First-principles data

MACE-MPA-0 (machine-learned potential) gives Ag<sub>3</sub>AsS<sub>4</sub> (silver thioarsenate) [Pmn2<sub>1</sub>] a ΔE<sub>f</sub> of -0.09 eV per atom.
TPSS predicts that Ni<sub>3</sub>Sc [Pm-3m] has a DOS near E<sub>F</sub> (about ±0.4 eV) of 0.818 states/eV per atom, a spin polarization ratio near the Fermi energy of -35.02 % and a maximum spin magnetic moment on a single atom of 0.244 μ_B.
PBE predicts that the (100) surface of Al3NAs2 [I-4m2] (7.5 Å film) has an E<sub>surf</sub> of 0.58 J m-2.
r2SCAN+rVV10 predicts that an isolated sheet of GeBiSbTe₄ [R3m, rhombohedral] (2 layers thick) (remark: doubtful) has a conduction band minimum below the vacuum level of 4.19 eV.